Simulation summary

## vacancy-compensated Al-doped ZrO2 (monoclinic, P21/c) with 18.8% Al on cation sites and 4.69% vacancies on O sites, fully relaxed, single Zr26Al6O61 SQS
HSE06 results
remark: not checked against measurements
calculated band gap (counting any defect levels): 5.30 eV

## amorphous sp²-bonded BN, one He atom, at one cell's bottleneck, in a ring of 6 B and 6 N atoms, centred 1.81 Å from the nearest atom of the undisturbed glass, closest contact He to N 2.02 Å
PBE0-D3(BJ) on r²SCAN+rVV10 geometries results
remark: not checked against measurements; the glass is a bond-switching model
barrier to permeation (highest point of the easiest path through the glass, relative to the free gas): 1.58 eV
barrier to diffusion (highest point of the easiest path through the glass, relative to the lowest site): 1.63 eV

## the gas-phase dissociative electron attachment e⁻ + HNEtMe → CH3NHCHCH3 + H⁻, parent molecule: ethylmethylamine
CCSD(T)//ωB97X-D3(BJ) results
remark: not checked against measurements
thermochemical threshold energy at 0 K: 3.15 eV

## Ge in P63/mmc, interstitial He at the I3 (T2) stacking fault on (0001), charge 0, relative to its lowest site in the bulk
r²SCAN (VASP) results
remark: not checked against measurements
site energy (0.0 Å from the fault's middle, beside 6 Ge): -0.006 eV
site energy (2.9 Å from the fault's middle, beside 4 Ge): 0.287 eV

## AlN in the NaCl (B1) structure containing 16.7% zinc and 16.7% hafnium on the metal sites, fully relaxed, single Al32Zn8Hf8N48 SQS
LDA results
remark: the same calculation in r2SCAN+rVV10 missed its lab check
energy relative to the wurtzite phase: 168.1 meV per formula unit

## gas-phase reaction SiH3(CF3) → SiH2 + CHF3
CCSD(T)//PBE0-D3(BJ) results
reaction enthalpy at 298 K: 195.6 kJ/mol

## gas-phase dissociative ionization e⁻ + BuPO3H2 → CH3CH2CH2CH2PO2OH⁺ (rearranged) + H + 2 e⁻, parent molecule: butylphosphonic acid
ωB97M-V//ωB97X-D3(BJ) results
remark: not checked against measurements
thermochemical threshold energy at 0 K: 12.20 eV

## GaN, B_Ga defect, uncharged defects at 1E20/cm3, mean over crystal directions
r²SCAN + T-matrix and Boltzmann transport results
remark: this method missed its lab check
lattice thermal conductivity at 300 K (with only the defect's mass change): 165 W/(m K)
lattice thermal conductivity at 300 K (with only the defect's force-constant change): 174 W/(m K)

## amorphous InGaZnO4 quenched at 270 K/ps, Ga atom (neighbours O at 1.83, 1.84, 1.85 and 1.87 Å; nearest metal Zn at 3.01 Å; 2.47 Å from the defect) at interstitial H (charge +1; as a hydroxyl; nearest metals Ga at 2.5 Å, In at 2.7 Å, Zn at 3.0 Å, In at 3.2 Å and Ga at 3.6 Å)
HSE06 ΔSCF on r²SCAN geometries results
remark: not checked against measurements; a learned potential made the glass; without the cell's charged background, about 0.2 eV higher per unit of positive charge
core-level Ga 2p binding-energy shift (relative to its element's mean in the defect-free film): 0.28 eV

## bare W(110), Mo(CO)6 adsorbed on a full inhibitor layer of bis(dimethylamino)dimethylsilane (bound by SiMe2(NMe2)2 → SiC4H12N* + C2H6N*; 1.3 per nm²), less one molecule per cell,, 1.48 nm² cell
transition-state theory on rev-vdW-DF2//r²SCAN+rVV10 results
remark: not checked against measurements; the adsorbed molecule has taken so much charge that it has all but reacted; with estimated vibrations
Arrhenius activation energy of molecular desorption (250 °C): 4.58 eV
log10 of the rate constant of molecular desorption in s⁻¹ (150 °C): -35.0
log10 of the rate constant of molecular desorption in s⁻¹ (250 °C): -24.6
log10 of the rate constant of molecular desorption in s⁻¹ (350 °C): -17.5

## the reactant complex of the gas-phase oxidative addition Ni(CO)3 + CH3CH2I → Ni(C2H5)I(CO)3, singlet
ωB97X-V results
total Hirshfeld charge on the first reactant's atoms: -0.20 e

## the gas-phase dissociative ionization e⁻ + WO(NMe2) → W(NMe2)⁺ + O + 2 e⁻
ωB97M-V//ωB97X-D3(BJ) results
remark: not checked against measurements
thermochemical threshold energy at 0 K: 13.69 eV